Computed values

According to DD-PBE0 on HSE06 geometries, a nearest-neighbor O_C–O_C pair in 4H-silicon carbide (4H polytype, charge -1, spin 1/2, on the hexagonal site of C and the hexagonal site of C, about C1 symmetry, nucleus: Si with 3 C at 1.94 to 1.98 Å and 1 Si at 2.35 Å, 2.9 Å from the atom with the most spin) has an atomic spin population (Voronoi partitioning) of 0.124 electrons.
According to DD-PBE0 on HSE06 geometries, a Wᵢ center in diamond cubic silicon (Fd3̄m) (charge +1, spin 1/2, about C3v symmetry, nucleus: W with 10 Si at 2.43 to 2.79 Å, part of the defect and with the most spin) (remark: sensitive to the k-mesh) has an atomic spin population (Voronoi partitioning) of 0.279 electrons.
At the DD-PBE0 on HSE06 geometries level, a nearest-neighbor Si_Hf–Va_O pair in monoclinic hafnia (P2₁/c) (charge -1, spin 1/2, on the O site with 3 Hf at a mean 2.08 Å, about C1 symmetry, nucleus: Hf with 6 O at 2.02 to 2.20 Å, 3.42 Å from the atom with the most spin) shows an atomic spin population (Voronoi partitioning) of 0.040 electrons.
At the PBEsol on HSE06 geometries level, a Ge_Si center in α-quartz silica (charge -1, spin 1/2, about C1 symmetry, nucleus: Si with 4 O at 1.60 to 1.64 Å, 2.97 Å from the atom with the most spin) (remark: a lower, rearranged state exists) shows an atomic spin population (Voronoi partitioning) of 0.006 electrons.
According to r2SCAN on HSE06 geometries, a C_Si center in β-silicon nitride (P6₃/m) (charge -3, spin 1/2, about C1 symmetry, nucleus: Si with 4 N at 1.71 to 1.74 Å, 2.53 Å from the atom with the most spin) (remark: this charge is never the stable one) has an atomic spin population (Voronoi partitioning) of 0.022 electrons.
At the hybrid DFT (HSE06) level, a nearest-neighbor Fe_Ga–Hᵢ pair in alpha-gallium nitride (charge +1, spin 5/2, about C3v symmetry, nucleus: Ga with 4 N at 1.90 to 2.01 Å and 1 Fe at 2.65 Å, 2.65 Å from the atom with the most spin, mean of 3 alike) shows an atomic spin population (Voronoi partitioning) of 0.001 electrons, a PAW-sphere p spin population of the atom of -0.004 electrons and a d-projected spin magnetization within the atom's PAW sphere of 0.007 electrons.
According to DD-PBE0 on HSE06 geometries, a F_O center in monoclinic ordered Hf₀.₅Zr₀.₅O₂ (Pc) (polar orthorhombic phase, Hf and Zr in alternate (001) planes, charge 0, spin 1/2, on the O site with 1 Hf and 2 Zr at a mean 2.11 Å, about C1 symmetry, nucleus: Hf with 7 O at 2.06 to 2.23 Å, 3.38 Å from the atom with the most spin) has an atomic spin population (Voronoi partitioning) of 0.019 electrons.